Computed values

Si nitride Si-N bond cleavage by HF2⁻ (SiF3-NHSiH3 cluster, aqueous phase), 2 additional explicit water molecules, 1 M etchant, associative mechanism / ωB97M-V/SMD//B3LYP-D4 (remark: this method missed its lab check) / electronic energy ΔE of the third reaction intermediate (adduct) measured from the separated reactants -125.6 kJ mol⁻¹ / electronic energy of TS4 (Si–N bond cleavage) relative to the separated reactants -85.1 kJ mol⁻¹ / electronic energy of the product complex relative to the isolated reactants -149.8 kJ mol⁻¹
H3PO4-mediated Ti–O bond scission in the TiO2 model cluster Ti(OH)F2-OTi(OH)3 in water, pathway with the entering group first bound to the metal, at 1 M etchant with 3 more explicit waters / ωB97M-V/SMD//B3LYP-D4 (remark: this method missed its lab check; includes the metal's uptake of water; the metal may hold too few waters; forms with a further bridge, which can be much lower, were left out) / electronic energy of the third intermediate relative to the separated reactants, with the bond whole and a new group other than water on the metal -128.1 kJ mol⁻¹ / electronic energy of TS4 (Ti–O bond cleavage) relative to the separated reactants -93.5 kJ mol⁻¹ / electronic energy of the product complex relative to the isolated reactants -100.3 kJ mol⁻¹
scission by aqueous HF2⁻ of the Ge–N bond in a GeF3-NHGe(OH)3 cluster modeling the oxidized surface of germanium nitride, 3 additional explicit water molecules, 1 M etchant, associative mechanism / ωB97M-V/SMD//B3LYP-D4 (remark: this method missed its lab check) / electronic energy ΔE of the third reaction intermediate (adduct) measured from the separated reactants -114.3 kJ mol⁻¹ / electronic energy of the fourth transition state relative to the separated reactants (Ge-F forms and H transfer) -109.9 kJ/mol / ΔE_elec of adduct IM4 relative to the isolated reactants -178.5 kJ mol⁻¹ / electronic energy of the fifth transition state relative to the separated reactants (2 H transfers) -150.4 kJ/mol / E_el(INT5, adduct) − E_el(separated reactants) -173.9 kJ mol⁻¹ / electronic energy of the sixth transition state relative to the separated reactants (Ge-N breaks and H transfer) -120.7 kJ/mol
aqueous-phase Si–N bond breaking by H3PO4 in silicon nitride modeled by the SiF3-NHSiH3 cluster, 1 further explicit water, etchant at 1 mol/L, associative path / ωB97M-V/SMD//B3LYP-D4 (remark: this method missed its lab check) / electronic energy ΔE of the third reaction intermediate (adduct) measured from the separated reactants -107.2 kJ mol⁻¹ / electronic energy of the fourth transition state relative to the separated reactants (Si-N breaks and 2 H transfers) -39.8 kJ/mol / electronic energy of the product complex relative to the isolated reactants -122.0 kJ mol⁻¹
aqueous etch step in which OH⁻ breaks the Si-O bond of the Al-silicate cluster SiF3-OAl(OH)2(H2O), 3 additional explicit water molecules, 1 M etchant, associative mechanism / ωB97M-V/SMD//B3LYP-D4 (remark: this method missed its lab check; includes the metal's uptake of water; the metal may hold too few waters; forms with a further bridge, which can be much lower, were left out) / electronic energy ΔE of the third reaction intermediate (adduct) measured from the separated reactants -160.3 kJ mol⁻¹ / electronic energy of the product complex relative to the isolated reactants -149.2 kJ mol⁻¹
hydrolytic cleavage of the silicon–nitrogen bond of the SiCN model compound SiF3-N(CH3)SiH3 facilitated by aqueous H3PO4, 3 additional explicit water molecules, 1 M etchant, associative mechanism / ωB97M-V/SMD//B3LYP-D4 (remark: this method missed its lab check) / electronic energy ΔE of the third reaction intermediate (adduct) measured from the separated reactants -122.4 kJ mol⁻¹ / electronic energy of the fourth transition state relative to the separated reactants (Si-O breaks and H transfer) -69.6 kJ/mol / ΔE_elec of adduct IM4 relative to the isolated reactants -92.6 kJ mol⁻¹ / electronic energy of the product complex relative to the isolated reactants -106.8 kJ mol⁻¹
Si-N bond breaking by aqueous NH4⁺/HF2⁻ etchant in the Si nitride model cluster Si(NHSiH3)(NH2)2-NHSiH3, reactants plus 3 explicit H2O, preformed etchant complex conc. 1 M, associative mechanism / ωB97M-V/SMD//B3LYP-D4 (remark: this method missed its lab check) / electronic energy ΔE of the third reaction intermediate (adduct) measured from the separated reactants -129.5 kJ mol⁻¹ / relative electronic energy of the H-transfer transition state TS4 (separated reactants as zero) -96.7 kJ mol⁻¹ / ΔE_elec of adduct IM4 relative to the isolated reactants -98.6 kJ mol⁻¹ / E(TS5) − E(separated reactants), H transfer -81.7 kJ mol⁻¹ / E_el(INT5, adduct) − E_el(separated reactants) -92.4 kJ mol⁻¹ / ΔE(TS6) relative to separated reactants, Si-N bond cleavage -73.5 kJ mol⁻¹